DFT results

Compound	Space group	Theory	Second-order elastic constant C44 [GPa]	Hill-averaged Poisson ratio	Longitudinal acoustic velocity (polycrystalline average) [km s⁻¹]	vt (polycrystal) [km s⁻¹]	Debye temperature (elastic) [K]
cubic Cd3Nb	Pm-3m	PBEsol	71.96	0.287	4.449	2.431	302.4
trigonal Co8NbW2Ti	P3m1	MACE-MPA-0 (machine-learned potential)	66.39	0.332	5.383	2.699	389.4